DFT results

When Pnnm FeP2(010) on R-3m CuInO2(11-20) is calculated with r²SCAN+rVV10, the work of separation is 1.71 J/m², the shortest distance across is 1.61 Å and the interface dipole is 1.24 eV. When cubic CdSe (110) deposited on cubic CuI (110) is calculated with r²SCAN+rVV10, the work of separation is 0.734 J/m², the shortest distance across is 2.35 Å and the interface dipole is 0.0986 eV. We ran r²SCAN+rVV10 on R-3m HgIn(01-12) on R-3m Bi(01-12) and found that its work of separation is 0.769 J/m², its shortest distance across is 3.19 Å and its contact potential is -0.00648 eV. When tetragonal Hf$_2$Si (001) deposited on cubic LaTe (100) is calculated with r²SCAN+rVV10, the work of separation is 1.86 J/m², the shortest distance across is 2.94 Å and the contact potential is 1.62 eV. When α-V$_3$S (110) deposited on face-centered cubic Au (110) is calculated with r²SCAN+rVV10, the work of separation is 2.28 J/m², the shortest distance across is 2.57 Å and the contact potential is -0.898 eV. When L12-ordered CuAu$_3$ (111) deposited on rhombohedral ZrCl$_2$ (0001) is calculated with r²SCAN+rVV10 (remark: this method failed a lab check: work of separation), the work of separation is 0.421 J/m². When α-Al (111) deposited on cubic Laves phase MgCu$_2$ (111) is calculated with r²SCAN+rVV10, the work of separation is 3.39 J/m², the shortest distance across is 2.50 Å and the contact potential is -0.388 eV. When hexagonal NiSb (10$\bar{1}$0) deposited on D8m W$_5$Si$_3$ (100) is calculated with r²SCAN+rVV10, the work of separation is 1.78 J/m², the shortest distance across is 2.26 Å and the contact potential is 0.280 eV. We ran r²SCAN+rVV10 on monoclinic Cu$_6$Sn$_5$ (001) deposited on cubic SrO (100) (remark: this method failed a lab check: work of separation) and found that its work of separation is 0.875 J/m². We ran r²SCAN+rVV10 on cubic ScNiSb (110) deposited on cubic AlSb (110) and found that its work of separation is 2.03 J/m², its shortest distance across is 2.61 Å and its interface dipole is -0.142 eV. We ran r²SCAN+rVV10 on Au(111) on BaWO4(101) (scheelite structure) (remark: this method failed a lab check: a work of adhesion's change between two substrates) and found that its work of separation is 0.460 J/m², its work of adhesion (at most twice the metal's surface energy) is 0.460 J/m² and its contact angle is 129 degrees. We ran r²SCAN+rVV10 on SiO$_2$ (001) [I$\bar{4}$2d] deposited on cubic Lu$_2$Ti$_2$O$_7$ (100) and found that its work of separation is 2.19 J/m², its shortest distance across is 1.64 Å and its interface dipole is 4.30 eV.